First-principles data

Calculations on LaYGeSe (112̄0) (R3m) (6.3 Å film) with LDA (remark: doubtful: it includes the strain energy of another functional's geometry) yield a surface formation energy of 1.36 J m-2.

With GGA-PBEsol, we obtain for Hf₅Se₄ (110) (I4/m) (7.3 Å film) a surface formation energy of 0.68 J m-2.

Calculations on Pd₃AuSn₆ (112̄0) (R3̄m) (6.6 Å film) with HSE (remark: doubtful: it includes the strain energy of another functional's geometry) yield a surface formation energy of 0.72 J m-2.

With HSE, we obtain for MgNiP (100) (P4/nmm) (7.5 Å film) (remark: doubtful: it includes the strain energy of another functional's geometry) a surface formation energy of 1.12 J m-2.

With HSE12, we obtain for La₄InTe₃ (100) (I4/mmm) (6.4 Å film) (remark: doubtful: it includes the strain energy of another functional's geometry) a surface formation energy of 0.51 J m-2.

Calculations on MgHgS₂ (010) (Cm) (10.3 Å film) with SCAN (remark: doubtful: it includes the strain energy of another functional's geometry) yield a surface formation energy of 0.45 J m-2.

Calculations on Ni₅Ga₆ (001) (Immm) (11.9 Å film) with GAM (remark: doubtful: it includes the strain energy of another functional's geometry) yield a surface formation energy of 1.49 J m-2.

Calculations on the (110) surface of YWC2 (Pnma) (4.3 Å film) with WC (remark: doubtful: it includes the strain energy of another functional's geometry) yield a surface formation energy of 2.44 J m-2.

With HSE, we obtain for Zr₈Cu (001) (I4/mmm) (8.4 Å film) (remark: doubtful: it includes the strain energy of another functional's geometry) a surface formation energy of 1.41 J m-2.

With HSE, we obtain for YBiO₃ (0001) (R3̄) (4.9 Å film) a surface formation energy of 1.37 J m-2.

With PET-OMAD-S (machine-learned potential), we obtain for HfIrCuAl (110) (F4̄3m) (11.0 Å film) a surface formation energy of 1.70 J m-2.

Calculations on Rh₃Ga₂Al₂ (0001) (R3̄m) (6.7 Å film) with HISS+SOC (remark: doubtful: it includes the strain energy of another functional's geometry) yield a surface formation energy of 1.38 J m-2.

Calculations on RuRh₄Al₅ (101) (P4/mmm) (8.7 Å film) with r²SCAN yield a surface formation energy of 2.87 J m-2.

With r²SCAN, we obtain for Sn₂HgBi₂ (001) (P1̄) (11.5 Å film) (remark: doubtful: it includes the strain energy of another functional's geometry) a surface formation energy of 0.45 J m-2.

Calculations on Sr₄RhPt (001) (C2/c) (11.1 Å film) with SevenNet-l3i5 (machine-learned potential) yield a surface formation energy of 0.30 J m-2.

Calculations on InAl₈ (100) (I4/mmm) (17.6 Å film) with r²SCAN (remark: doubtful: it includes the strain energy of another functional's geometry) yield a surface formation energy of 0.92 J m-2.